[HSE06 (partly with r²SCAN force constants) + T-matrix and Boltzmann transport] rock-salt magnesium monoxide, substitutional lead on the magnesium site, [defect] = 1×10²⁰ cm⁻³, q = +2, ignoring scattering from mobile carriers (remark: the same calculation in r2SCAN missed its lab check on dopants that give free carriers; the defect's scattering is probably a little low): κL (300 K, defect IFC perturbation only) = 46.6 W m⁻¹ K⁻¹
[RPBE//rev-vdW-DF2] dissociation of adsorbed HCHO into adsorbed CH2 and O on PF3-precovered Mo(110) (3.6 PF3 per nm²), supercell area of 1.12 nm² (remark: any barrier to entering the layer is left out): apparent activation barrier, referenced to the gas-phase reactant = -1.19 eV
[r2SCAN meta-GGA] amorphous Ga-Zn-O with Ga:Zn = 5:1, O atom (bonded to 3 Ga; 3.14 Å from the defect) at an O vacancy (charge +2; the missing O was bonded to 2 Ga and 1 Zn; nearest metals Ga at 2.1 Å, Ga at 2.5 Å, Zn at 2.6 Å, Ga at 2.9 Å and Ga at 3.3 Å) (remark: not checked against measurements; a learned potential made the glass; includes a lasting rearrangement of the glass; without the cell's charged background, about 0.2 eV higher per unit of positive charge; with the core hole its sign may differ): ΔEB(O 1s, initial state) with respect to the pristine-film O average = -0.39 eV, defect-induced initial-state shift in the O 1s binding energy of the same atom = -0.07 eV
[r²SCAN+rVV10] clean In2O3(111) (bixbyite, space group Ia-3), surface O atom (bonded to H and 3 In; 0.1 Å above the adsorbate-free surface's top heavy atom) beside reacted H2O2 (split into HO2 (on In) and H (on O)), coverage 0.56 × 10¹⁴ cm⁻² (remark: other products may be lower): interatomic distance between bonded O and H atoms = 0.96 Å, minimum O–In bond length = 2.31 Å, maximum bond distance r_max(O–In) = 2.35 Å
[r²SCAN+rVV10] WSe2 (2H polytype, P63/mmc) containing 3.2×10²⁰ Sb atoms per cm³ on 1% of its Se lattice sites, 3D bulk layered phase, charge-neutral ordered dopants, undoped r2SCAN+rVV10 cell, 3m dopant site (remark: not checked against measurements): average Sb nearest-neighbor distance = 2.735 Å, displacement Δr of Sb relative to the host lattice site = 0.27 Å, average bond length of the replaced host atom before doping = 2.533 Å
[HSE06 hybrid DFT] near-interface V_N in a pseudomorphic Al0.5Ga0.5N/GaN(0001) heterostructure, 1.5 Å into Al0.5Ga0.5N from interface 2, N-face (000-1) GaN against Al0.5Ga0.5N, site bonded to 2 Al + 2 Ga (remark: one site in one model; a metastable level; this method missed its lab check): vertical charge transition level above the GaN VBM (charge +2 → +1) = 1.45 eV, reorganisation energy released in charge state +1 after vertical charge transition from +2 = 1.06 eV, vertical charge transition level above the GaN VBM (charge +1 → +2) = -0.44 eV, reorganisation energy released in charge state +2 after vertical charge transition from +1 = 0.82 eV, ΔQ (+2/+1) = 3.7 amu^½ Å
[r²SCAN+rVV10] one N atom on free-standing graphene with a divacancy whose 4 rim atoms each carry one H, at a site where it displaces an atom of the sheet (remark: bonds of the sheet break open): perpendicular distance to the sheet mid-plane = 0.48 Å, in-plane offset d∥ relative to the defect center = 0.86 Å, d_min(guest N–sheet H) = 1.02 Å, d_min(guest N–sheet C) = 1.42 Å
[LAK on r²SCAN+rVV10 geometries] MoS2 (2H polytype, P63/mmc) containing 3.7×10²⁰ Te atoms per cm³ on 1% of its S lattice sites, periodically doped bulk layered solid, neutral dopants, cell held at the pristine r2SCAN+rVV10 size and shape, no spin-orbit interaction (remark: not checked against measurements): energy of the K conduction valley above the CBM, undoped host = 0.038 eV, variation with doping of Ec,K − E_CBM = 0.024 eV
[r2SCAN meta-GGA] monoclinic ZrO2 (P21/c), Au on Zr's site, net spin 1 μB at charge -2 and 0 μB at charge -3, in a metastable form at charge -3 (remark: the host also self-traps holes; such barriers missed their lab check, and real ones can be far lower): classical thermal barrier for hole capture from the 1D configuration-coordinate model, starting charge state -3 = 0.78 eV, non-radiative hole-capture barrier by Marcus theory, starting from charge state -3 = 0.59 eV
[PBE0-D3(BJ)/SMD//B3LYP-D4] two-HF pathway for Si–N cleavage of the silicon nitride model cluster Si(NH2)(OH)2-NHSiH3 in water, explicit solvation by 3 extra waters, 1 molar etchant in preassociated form, associative channel (remark: this method missed its lab check): reactant-complex free energy at 25 °C, referenced to the free reactants = -16.6 kJ mol⁻¹, Gibbs free energy of the first transition state (Si-F bond formation and H transfer) relative to the separated reactants at 25 °C = 11.7 kJ mol⁻¹, Gibbs free energy of the first intermediate (adduct) relative to the separated reactants at 25 °C = -37.9 kJ mol⁻¹, ΔG(TS2, 2 H transfers) vs. separated reactants at 25 °C = -16.9 kJ mol⁻¹, relative free energy at 25 °C of the adduct formed as the second intermediate, with the sum of the isolated reactants set to zero = -50.6 kJ mol⁻¹, free energy of the product complex with respect to the isolated reactants at 25 °C = -86.4 kJ mol⁻¹
[r2SCAN meta-GGA] copper (Fm-3m, No. 225), decohesion at a (111) layer of silver atoms substituting for copper, silver sheet concentration 9.04/nm², equivalent to 1 in every 2 primitive planar cells, neutral supercell, split at an interlayer distance of 2.06 Å: unrelaxed E_sep (opening δ = 0.25 Å) = 0.229 J/m2, unrelaxed E_sep (opening δ = 0.45 Å) = 0.566 J/m2, unrelaxed E_sep (opening δ = 0.65 Å) = 0.916 J/m2, unrelaxed E_sep (opening δ = 0.9 Å) = 1.309 J/m2, unrelaxed E_sep (opening δ = 1.4 Å) = 1.880 J/m2, unrelaxed E_sep (opening δ = 2.2 Å) = 2.338 J/m2
[rev-vdW-DF2] reaction Ru(C6H6)(chd)* + O* → Ru(cyclo[CH2CHCHCHCHCH])(C6H6)* + OH* on Ru(10-15) precovered with 5.9 O per nm², 1.69 nm² cell, chd: 1,3-cyclohexadiene (remark: this method missed its lab check on clean surfaces' barriers; the barrier may be far too high, as the path may not begin at the reactant's lowest pose; the layer rearranges into a higher form than its reference, and a lower one may exist; the search may have missed a lower arrangement of the layer; the clean surface's cell may differ in width; it binds differently on the clean surface): difference in gas-referenced transition-state energy between the covered and clean surfaces (covered − clean) = 1.31 eV
[r²SCAN molecular dynamics] amorphous HfO2 with 6.7 OH per 100 Å², then with 1.7 OH per 100 Å² replaced by Br, recoil ejection of HfBr from the surface, one run with HfBr recoiling as a unit at an initial 16.45 eV along the outward normal, bound to the surface by 5 Hf–O bonds, its Hf starting 2.58 Å below the uppermost atom, 1.19 nm² supercell at 0 K (remark: may be off, as the trajectory didn't conserve energy well; a learned potential made the glass): potential energy gained by the system at time 14.8 fs = 1.45 eV, potential energy gained by the system at time 31.3 fs = 4.03 eV, potential energy gained by the system at time 50.8 fs = 6.78 eV, potential energy gained by the system at time 73.3 fs = 8.28 eV, potential energy gained by the system at time 101.78 fs = 10.31 eV, potential energy gained by the system at time 133.28 fs = 11.54 eV
[rev-vdW-DF2] N2H4 adsorbed on Rh(111) precovered with 2.5 Me-amd per nm², 1.57 nm² cell, Me-amd: N,N'-dimethylacetamidinate (remark: this method missed its lab check on clean surfaces): adsorption energy E_ads (negative = bound) = -1.29 eV
[r²SCAN-D4//ωB97X-D3(BJ)] gaseous Ru(CO)(tBu-dad), name: carbonyl(1,4-di-tert-butyl-1,4-diazabutadiene)ruthenium (remark: not checked against measurements; a ground state's spin is unsure): first vertical ionization energy = 6.27 eV, IE_ad (rearranged cation structure) = 6.18 eV, VEA = 0.32 eV, adiabatic electron affinity = 0.93 eV
[r²SCAN+rVV10] 4-atom Nb cluster on the β-Si3N4(10-10) surface with NH2 and NH groups at 4.5 and 4.5 per nm², respectively, lowest-lying isomer found, unreacted with the support (remark: this method missed its lab check; may include a change of the surface itself; rests on an intact structure that is metastable against reacting with the surface): reaction energy for cluster(N) → cluster(N−1) + isolated adatom, all adsorbed = 2.78 eV
[LC-ωPBE-D3(BJ)/SMD//B3LYP-D4 with no outer waters] aqueous conversion of [AsO2(H3SiO4)2]⁻ (tetrahedral, singlet, ligand bound by 2 O, protonated at O ×6) to [AsO(H3SiO4)2(OH)2]⁻ (trigonal bipyramidal, singlet, ligand bound by 2 O, protonated at O ×6), balanced by liquid water; ligand, in any protonation state: silicate (remark: not checked against measurements): standard Gibbs energy difference (products − reactants) at 25 °C = 28.2 kJ mol⁻¹
[rev-vdW-DF2] inward diffusion of P at the Si/Ti-terminated TiSi(210) surface, axes b < c < a, 1.0 P atoms/nm², from its most stable site up to 2.15 Å deep to that 2.15 to 4.3 Å deep (remark: not checked against measurements; metastable, as a structure with a displaced host atom lies over 1 eV lower; the saddle leads to a state with a displaced host atom; not the effective barrier, as the route passes a lower minimum that would trap the atom): energy of the saddle point relative to the starting site, without zero-point energy = 1.19 eV
[HSE06 on r²SCAN geometries] amorphous In-Ga-O with In:Ga = 2:1, O atom (bonded to 4 In at 2.14 to 2.31 Å), melt-quench model no. 4, without defects (remark: such values missed their lab check; a learned potential made the glass): ¹⁷O C_Q = 4.42 MHz
[DFT-LDA] w-ZnO:Mn with Mn at 8.33% of cation sites, zero stress, single Zn44Mn4O48 SQS, homogeneous polarization switching via the nonpolar h-BN-like phase (remark: not checked against measurements; a structure has almost no gap, so the k-mesh may be too coarse): polarisation switching barrier = 115.3 meV per formula unit, energy of the polarization-reversed state with respect to the starting state, for a fixed dopant arrangement = 0.0 meV per formula unit
[DD-PBE0 on HSE06 geometries] hafnon (hafnium(IV) silicate), titanium-fluorine pair (Ti_Hf–F_O), charge 0, spin 1/2, about Cs symmetry, nucleus: Ti with 7 O at 2.01 to 2.33 Å, part of the defect and with the most spin: net spin within the atom's Voronoi cell = 0.924 electrons
[RPBE//r²SCAN+rVV10] clean vicinal Si(001)-2×1 with rebonded SB steps, reaction Ge2H6(g) → Ge2H5* + H* (dissociative adsorption) at the two atoms of the upper terrace's last dimer (bare Si and bare Si), 4.73 nm² supercell (remark: r2SCAN+rVV10 missed its lab check on barriers; the steps were kept buckled, though a level form with spins is lower in some methods): activation barrier relative to the adsorbed state = 0.16 eV, ETS relative to separated reactants = 0.21 eV, reverse activation energy = 1.92 eV, overall activation energy, largest rise from any state to a later one = 0.21 eV
[HSE06 + one-dimensional multiphonon theory] wurtzite gallium mononitride (P63mc, No. 186), fluorine-lithium pair (F_i–Li_Ga), spin-polarized, total moment 1 μB at charge state 0 and 0 μB at charge state -1 (remark: the same atoms are lower as another defect; from an extrapolated curve; near or past the s-wave limit, so it only shows fast capture; such values missed their lab check badly, and real capture can be far faster): direct nonradiative multiphonon hole capture cross section at T = 300 K, initial charge state -1 = 8.2e-14 cm², direct nonradiative multiphonon hole capture cross section at T = 150 K, initial charge state -1 = 1.2e-13 cm², direct nonradiative multiphonon hole capture cross section at T = 450 K, initial charge state -1 = 7.2e-14 cm², hole capture coefficient Cp at 300 K by direct multiphonon capture, initial charge state -1 = 8.2e-07 cm³/s, Ea(σp) near 300 K, q = -1 before capture = -0.01 eV
[DFT (PBEsol)] (101)-oriented alpha-cristobalite SiO2 with 4.9 Q3 Si-OH surface sites per nm², band of the Mo-O stretch of O bonded to Mo (one mode per cell) at the reacting site before the step O-MoOCl3* + H → O-MoOCl2* + HCl (earlier: MoOCl4 binds at O-H and loses Cl as HCl), 1.6 nm² surface cell (remark: not checked against measurements; rough, from few k-points): in-plane IR intensity per cell (x + y) = 80 km/mol
[LAK on r²SCAN geometries] amorphous In-Ga-O with In:Ga = 1:5, O atom (bonded to 3 Ga; to 2 Ga without the defect; 3.75 Å from the defect) at interstitial H (charge -1; as a hydroxyl; nearest metals Ga at 2.5 Å, Ga at 2.5 Å, Ga at 2.6 Å, Ga at 2.6 Å and Ga at 2.9 Å) (remark: such values missed their lab check; a learned potential made the glass; metals trap two of the electrons, and in HSE06 such forms are almost never as stable as charge +1; includes a lasting rearrangement of the glass; the sign means little, as η is near 1): ¹⁷O C_Q = 4.72 MHz
[r2SCAN meta-GGA] hafnium(IV) carbide (Fm-3m, No. 225), substitutional cobalt on the hafnium site: q_Bader(Co) = 0.80 e, local magnetic moment on Co = 0 μB, defect relaxation volume = -6.3 Å^3, minimum Co-C distance = 2.28 Å
[ωB97M-V/C-PCM//B3LYP-D4] wet-etch step in which aqueous HF2⁻ breaks the Si-Ge bond of the SiGe cluster model SiH2(GeH3)-GeH3, no additional explicit waters, 1 M etchant, associative pathway (remark: this method missed its lab check; with so few waters the barrier may be far off; ωB97M-V's barriers for Ge and SiGe are far above those from measured etch rates): effective activation Gibbs energy at 25 °C (maximum rise above the lowest preceding minimum, reactants included) = 60.5 kJ mol⁻¹, log10 k (Eyring, per bond, k in s⁻¹, 25 °C, 1 M etchant) = 2.2
[r²SCAN+rVV10] 1H-WS2 monolayer (free-standing) with two nearest-possible S vacancies on opposite faces, plus one H atom, at the TS for diffusion through the layer: total spin magnetic moment = 1 μB
[optB86b-vdW] untwisted (0°) bilayer of MgCl2 atop PtS2 under in-plane interlayer translation from AbC AbC to AbC BcA, stacking sequence read from the bottom up, capital letters denote anions, lattice-matched by strain (remark: not checked against measurements; this method probably binds layers somewhat too strongly): interlayer binding energy in AbC AbC stacking = 17.92 meV/Å^2, ΔE_slide out of AbC AbC stacking = 13.53 meV per unit cell, sliding barrier per unit area out of AbC AbC stacking = 1.226 meV/Å^2, Eb for sliding from AbC BcA stacking = 11.18 meV per unit cell
[PW6B95-D3(BJ)//ωB97X-D3(BJ)] gas-phase protonolysis AlH(CH3)2 + (CH3)3CNH2 → AlH((CH3)3CNH)(CH3) + CH4: reaction enthalpy ΔHr (298 K) = -102.5 kJ mol⁻¹
[HSE06 hybrid DFT] 4H-carborundum, fluorine-beryllium pair (F_i–Be_Si), lowest-energy structure taken separately for each charge (remark: the pair may not be bound; not checked against measurements): ΔV_rel (q = -3, EF = EV) = 9.1 Å^3, relaxation volume (charge state -3, electron reservoir at the CBM) = 8.1 Å^3, strain derivative of the defect formation energy, dE_f/dε, for biaxial tension in the (001) plane, q = -3, EF at the VBM = -145 meV/%, strain derivative of the defect formation energy for uniaxial stress along [100] (tensile strain positive), charge state -3, EF at the VBM, minimum over defect orientations = -73 meV/%, upper limit over orientations of the formation energy vs. tensile strain slope, uniaxial stress along [100], charge -3, Fermi energy at the valence band edge = -50 meV/%
[LAK on r²SCAN geometries] 4H-SiC (P63mc) with a substitutional Be concentration of 3.0×10²¹/cm³ (6.25% of C lattice sites), ordered array of neutral impurities on quasi-cubic (k) sites, 4 nearest-neighbor Si, pure host's r2SCAN lattice, local symmetry 3m, spin-orbit coupling neglected (remark: not checked against measurements; another form is close in energy, and other methods may prefer it): ΔEC on doping (host-core aligned) = 0.184 eV, Bloch character retained by the conduction band edge = 93 %, Be character at the bottom of the conduction band = 1.9 %, minority-spin CBM minus majority-spin CBM = 0.016 eV